harmonic transition-state theory on rev-vdW-DF2 predicts that cyclo[CCCH2CHCHCHCHCH]* → cyclo[CCCH2CHCCHCHCH]* + H* on Rh(100) (remark: this method missed its lab check on barriers) has a log10 of the rate constant of the forward reaction in s⁻¹ at 200 °C of 8.8, a log10 of the rate constant of the forward reaction in s⁻¹ at 300 °C of 9.5, a log10 of the rate constant of the forward reaction in s⁻¹ at 400 °C of 10.1 and a log10 of the reverse rate constant in s⁻¹ at 300 °C, per site at unit coverages of 8.4.
r2SCAN+rVV10 gives ZrO2:Sn (Pca2₁, Sn on 6.25% of cation sites) ((111) film at -2% biaxial strain, one quasi-random Zr30Sn2O64 cell, single domain, axis 1 the long one and 3 along the polarization as counted from fluorite) (remark: not checked against measurements) a piezoelectric tensor component e33 of -2.32 C/m², a piezoelectric tensor component e31 of -1.54 C/m², a piezoelectric tensor component e32 of -2.10 C/m², a piezoelectric tensor component e15 of -0.20 C/m² and a piezoelectric tensor component e24 of 0.68 C/m².
r2SCAN+rVV10 gives one boron atom on suspended defect-free monolayer 1H-WSe2 (where it lands) (remark: bonds of the sheet break open) a distance d from the membrane midplane of 1.88 Å, a net atomic charge of B from Bader analysis of 0.53 e, a magnetic moment in the PAW sphere of B of 0.01 μB, a minimum B(guest)–Se(sheet) distance of 1.96 Å, a minimum B(guest)–W(sheet) distance of 2.12 Å and a max. atomic displacement (sheet) of 0.40 Å.
HSE06 on r2SCAN+rVV10 geometries gives polar orthorhombic (Pca21) HfO2 with Y on 6.25% of the cation sites and compensating vacancies on 1.56% of the O sites ((111) film at -1% biaxial strain, one quasi-random Hf30Y2O63 cell, uniform polarization reversal through the tetragonal structure) (remark: not checked against measurements) an energy barrier to polarisation reversal, ΔEb of 59.8 meV per formula unit.